Simulation summary

Compound  Case  Method  Ionization potential [eV]
2H-CuScO2  (11-20)-oriented surface, d_slab = 4.8 Å  DFT-PBE  3.92